First-principles data

HSE06 predicts that a RbNa2TaSe4(100) slab (space group I-42m, no. 121) (15.1 Å thick film) has a conduction band minimum below the vacuum level of 3.51 eV.

LDA predicts that Sc at the Mo position in cubic BaMoO3 (1 of 8 replaced) has a DOS within ~0.4 eV of E_F of 0.337 states/eV per atom.